Computed values

Ir3Pt (Pmmn)
functional: PET-OMAD-S (machine-learned potential)
formation enthalpy: 0.04 eV per atom

Al2O3 (R-3)
functional: DFT-PBEsol
formation enthalpy: -3.03 eV per atom
experiment: Al2O3 (corundum, R-3c): formation enthalpy = -1675.7 kJ/mol, or -3.4735 eV/atom (single crystal, 298.15 K, combustion calorimetry)

Ga5P4As (Cm)
functional: DFT (LDA)
remark: doubtful: it includes the strain energy of another functional's geometry
formation enthalpy: -0.36 eV per atom

Cu2TeSe (P-6m2)
functional: SevenNet-0 (machine-learned potential)
formation enthalpy: -0.04 eV per atom

Zr2PtZn (P4mm)
functional: rVV10
formation enthalpy: -0.57 eV per atom

rhombohedral Sc3YO6 (R3, rhombohedral)
functional: r²SCAN+rVV10
formation enthalpy: -3.89 eV per atom

monoclinic Mo4Te3S5 (Cm, monoclinic)
functional: PET-OMat-S+D3(BJ) (machine-learned potential)
formation enthalpy: -0.73 eV per atom

K2ZnS2O6 (R-3m)
functional: PW91
formation enthalpy: -1.62 eV per atom

orthorhombic perovskite HfCaS3
functional: MACE-MPA-0 (machine-learned potential)
formation enthalpy: -1.76 eV per atom

monoclinic SnZr2TiS8 (C2/m, monoclinic)
functional: PET-OMat-S (machine-learned potential)
formation enthalpy: -1.14 eV per atom

rhombohedral Pb4S3Se (R-3m, rhombohedral)
functional: DFT-PBEsol
formation enthalpy: -0.56 eV per atom

monoclinic ZrSiO4 (P2, monoclinic)
functional: rVV10
remark: doubtful: it includes the strain energy of another functional's geometry
formation enthalpy: -3.09 eV per atom
experiment: ZrSiO4 (phase not stated): formation enthalpy = -2033.4 kJ/mol (298 K)